Calculated properties

compound & system & theory & remark & result \\
\hline
amorphous HfO2 with 6.7 OH per nm² & imidazole adsorbed, 1.19 nm² cell & r2SCAN+rVV10 & not checked against measurements; one patch of a glass that a learned potential made & molecular adsorption energy (negative if bound) -1.52 eV \\
Mo solute at the Σ5(210)[001] STGB in bcc W & one solute atom per 0.90 nm² & DFT (r2SCAN) & only its sign was checked against measurements & Rice-Wang change in work of separation per solute atom, solute at its most stable site on either fracture surface (negative if embrittling) -0.33 eV; W_sep(segregated) − W_sep(clean), solute at the lowest-energy site on either fracture surface -0.06 J m⁻² \\
Ti/1T-HfS2 monolayer (single adatom) & - & HSE06//r2SCAN+rVV10 & the same calculation in r2SCAN+rVV10 missed its lab check on barriers; the program warned about an electronic state; may depend on the cell and k-mesh & adatom migration barrier for hopping in the most favorable direction 0.918 eV \\
one excess In atom in amorphous Si-rich silicon nitride (SiN) hydrogenated to 13 at.% H & Fermi level at mid-gap & r2SCAN+rVV10 on r2SCAN geometries & not checked against measurements; the glass is a bond-switching model & energetically favored charge state 1 e \\
gas-phase dissociative attachment (e + YH2(OH) → OH⁻ + YH2) & - & PBE0-D3(BJ)//ωB97X-D3(BJ) & not checked against measurements & minimum energy thermochemically required for the reaction at 0 K 3.85 eV \\
H interstitial near the amorphous HfO2/amorphous SiO2 interface & 0.5 Å into the amorphous SiO2 from interface 2, bonded to 1 O at charge +1, bonded to 1 Si at charge -1 & DFT (r2SCAN) & one site in one model; the same calculation in HSE06 missed its lab check & ε(+1/-1) − E_VBM, a-HfO2 3.24 eV \\
amorphous Si3N4 with 4.3 NH2 and 4.3 NH per nm² & reaction [C3H4F3S]* + MoO2Cl2 → Cl* + [C3H4F3S]MoO2Cl at a full inhibitor layer of CF3C2H4SH (bound by CF3C2H4SH + NH2* → C3H4SF3* + NH3; 3.4 per nm²), 1.16 nm² cell, gas at 10 Pa & transition-state theory on rev-vdW-DF2//r2SCAN+rVV10 & not checked against measurements; from a constrained structure, not a true saddle; its edge-sharing tetrahedra may be unusually reactive; one patch of a glass that a learned potential made; the slab has a lower form; the true top may be higher; with estimated vibrations & log10 of the net rate per site in s⁻¹ at 250 °C, ignoring competing reactions -1.0; log10 of the net rate per site in s⁻¹ at 400 °C, ignoring competing reactions -0.8; log10 of the net rate per site in s⁻¹ at 550 °C, ignoring competing reactions -0.7 \\
(OH + H)/Ge(100)-(2×1) with one pair on every dimer and all pairs oriented alike along the row & band of the antisymmetric Hf-N stretch of N bonded to two C and Hf (mixed with the rock of CH3 bonded to N; one mode per cell) at the reacting site after the step O-H* + Hf(NMe2)4 → O-Hf(NMe2)3* + HNMe2, 1.3 nm² cell & DFT (PBEsol) & the product may have lower forms & harmonic wavenumber 528 cm-1 \\